Computed values

Task: estimate the r2SCAN result for MgZn2Se2S(01-13) surface (space group #156).
Answer: surface energy 0.58 J/m²

Task: estimate the Meep, on r2SCAN+rVV10 result for zirconium silicon selenide (space group #129).
Answer: wire grid's extinction ratio at 365 nm 37.3 dB and wire grid's transmittance at 365 nm 63 %

Task: estimate the r2SCAN+D4 result for HfSeS (space group #156).
Answer: shear modulus 23 GPa and Young's modulus 56 GPa

Task: estimate the r2SCAN+rVV10 result for Er5Hg2Te2(100) surface (space group #64).
Answer: work function 3.61 eV

Q: What does r2SCAN+D4 give for Sb4TeS5 (space group #26)?
A: The density is 4.72 g/cm³.

Task: estimate the r2SCAN+rVV10 result for BiInO2 (space group #194).
Answer: bulk modulus 130 GPa

Q: What does r2SCAN with the coupling to phonons give for Ti4N3 (space group P2/c)?
A: The Sommerfeld coefficient γ in r2SCAN is 10.11 mJ/(mol K²).

Q: What does r2SCAN give for CaNi8F24 (space group #155) (wavelength: 555, thickness: 200)?
A: The least plasma energy over polarisations is 1.70 eV, the ratio of the second-greatest to the greatest of the three principal plasma energies is 0.91, the width of the clear window above the lowest plasmon is 0.00 eV, the reflectance at 555 nm is 4 %, the plasmonic quality −ε1/ε2 at 555 nm is 0.00 and the lightness L* is 35.

Task: estimate the r2SCAN result for LiCo2Ga3(11-20) surface (space group #164).
Answer: surface energy 1.14 J/m²

Q: What does r2SCAN give for TiNi8Ga3 (space group #6)?
A: The formation energy is -0.36 eV per atom.

Task: estimate the r2SCAN result for Ba2La2Nd2Mg3HfTa2O18 (space group #147).
Answer: formation energy -3.44 eV per atom

Q: What does r2SCAN+U give for LCO (space group #227)?
A: The magnetic moment is 0.00 μB per atom.